First-principles data

When an In atom (bonded to 6 O; to 5 O without the defect; 2.70 Å from the defect) at interstitial H (charge -1; as a hydroxyl; nearest metals In at 2.5 Å, In at 2.7 Å, Zn at 2.7 Å, In at 2.7 Å and In at 2.9 Å) in underdense amorphous InGaZnO4 of density 5.53 g/cm³ is calculated with r²SCAN (remark: not checked against measurements; a learned potential made the glass; metals trap two of the electrons, and in HSE06 such forms are almost never as stable as charge +1; includes a lasting rearrangement of the glass; without the cell's charged background, about 0.2 eV higher per unit of positive charge; with the core hole its sign may differ), the initial-state In 1s binding-energy shift (relative to its element's mean in the defect-free film) is -0.49 eV and the initial-state In 1s binding-energy shift (relative to the same atom without the defect) is -0.15 eV.